Simulation summary

P-43m Cu3TaSe4(100) on F-43m InP(100), fit 2; r2SCAN+rVV10; ideal work of separation (W_sep): 0.847 J m-2; minimum interfacial distance: 2.20 Å; interface dipole barrier: -0.185 eV